Simulation summary

At the DFT-HSE06 level, one N atom replacing one O atom in amorphous In-Ga-Zn oxide (In:Ga:Zn atomic ratio 2:1:2) (where the host O had bonds of 1.90 Å to Ga and 2.04 and 2.11 Å to In, Fermi level at the bottom of the conduction band, with respect to 1/2 N₂ and 1/2 O₂) (remark: a learned potential made the glass; not checked against measurements, and a related check on crystals missed; a single hole may be bound too weakly; one site in one model) shows a ΔE_f (charge 0) of 4.76 eV. According to LAK + a wind-force scattering model, the jump of one matrix aluminum atom into an adjacent vacant aluminum site in AlRe₂ (space group I4/mmm) (jump vector (-1, 0, 0) in fractional coordinates, jump length 2.98 Å) (remark: the same calculation in r2SCAN missed its lab check; the calculated sign isn't robust; its sign is often wrong in transition metals) has a wind effective valence times resistivity, K, with the current parallel to the atomic jump (negative sign for a wind force along the electron flow) of 22 uOhm cm. At the r2SCAN+rVV10 level, (ethylcyclopentadienyl)(pyrrolyl)ruthenium adsorbed on TiN(111) covered by a complete O layer continuing the N sublattice, with H on one third of the O atoms (0.93 nm² supercell) (remark: not checked against measurements) shows an energy of molecular adsorption, with negative values meaning bound of -1.35 eV. At the optB86b-vdW on r2SCAN geometries level, Ru diffusing by the vacancy mechanism in AlTiN₂ (space group I4₁/amd) (ordered compound, not a random alloy, X_N–V_N pair (X = migrating atom)) (remark: the same calculation in r2SCAN missed its lab check; a lower path may be missing) shows a Q at fixed vacancy concentration of 2.39 eV. At the ωB97M-V//PBE0-D3(BJ) level, gaseous PBr shows an electronic ground-state spin multiplicity of 3. According to PBE0-D3(BJ) on r2SCAN+rVV10 geometries, one NH3 molecule in P2O5-SiO2 glass with an atomic ratio Si:P of 8:1 (model composition Si₃₂P₄O₇₄) (remark: not checked against measurements; the glass is a bond-switching model; in some cells a lower path may be missing) has a median activation energy of permeability for 5 model cells (peak of the lowest-barrier path across the glass, gas-phase reference) of 0.17 eV and a median diffusion activation energy E_D (5 cells, maximum along the most favourable pathway through the glass, measured from the most stable site) of 1.06 eV. According to DFT-r2SCAN, F_O-B_Mg in MgO (lowest-energy configuration for each charge state) (remark: not checked against measurements) has an E(+1/0) - E_VBM of 4.83 eV, a pressure coefficient of the energy separation from the VBM up to the (+1/0) level of 44 meV/GPa and a pressure coefficient of E_C − ε(+1/0) of 18 meV/GPa. At the DFT-HSE06 level, Cᵢ in Si (charge -1, spin 1/2, about Cs symmetry, nucleus: C with 3 Si at 1.76 to 1.81 Å, part of the defect, 1.76 Å from the atom with the most spin) (remark: rough, as it's sensitive to the k-mesh) shows a ¹³C hyperfine tensor eigenvalue with the smallest absolute value of 2.40 MHz, an intermediate-magnitude principal value of the ¹³C hyperfine tensor of 3.16 MHz, a largest-magnitude principal value of the ¹³C hyperfine tensor of 8.77 MHz and a core-polarization contribution to the ¹³C isotropic hyperfine coupling constant of -0.99 MHz. At the binary-encounter-Bethe (BEB) theory on Hartree-Fock orbitals with an ωB97M-V threshold level, gaseous In(MeCp)Me2 (name: dimethyl(methylcyclopentadienyl)indium) (remark: not checked against measurements) shows a total electron-impact ionization cross section Q_ion(50 eV) of 22.7 Å², a total electron-impact ionization cross section Q_ion(70 eV) of 23.9 Å², a total electron-impact ionization cross section Q_ion(100 eV) of 23.2 Å², a total electron-impact ionization cross section Q_ion(200 eV) of 18.5 Å², a total electron-impact ionization cross section Q_ion(500 eV) of 10.9 Å² and a total electron-impact ionization cross section Q_ion(1000 eV) of 6.65 Å². At the harmonic transition-state theory on optB88-vdW//rev-vdW-DF2 level, the reaction Al(CH3)3F* → Al(CH3)3* + F* on Al-terminated γ-TiAl(110) (remark: the same calculation in rev-vdW-DF2 missed its lab check on barriers; the surface itself rearranges; DFT didn't follow the whole path; further bonds break past the saddle) shows a log10(k_f/s⁻¹) at 200 °C of 3.7, a log10(k_f/s⁻¹) at 300 °C of 5.0, a log10(k_f/s⁻¹) at 400 °C of 6.0 and a log10 of the reverse reaction rate per site in s⁻¹ at unit coverages and 300 °C of 8.0. At the optB88-vdW//rev-vdW-DF2 level, the reaction Mo(Cp)* + O* → Mo* + cyclo[CH(O)CHCHCHCH]* on Mo(321) (remark: the same calculation in rev-vdW-DF2 missed its lab check; only an estimate, as no saddle converged) shows an E_act vs. separately adsorbed reactants of 2.25 eV. At the PBE0-D3(BJ) level, the gas-phase reaction Zr(NMe2)3(OiPr) → Zr(NMe2)3(OH) + propene shows a size of the imaginary frequency along the reaction coordinate at the transition state of 1805 1/cm, a breaking C-H bond length in the transition state of 1.308 Å, a breaking O-C bond length in the transition state of 2.036 Å and an O···H separation in the TS structure for the nascent bond of 1.353 Å.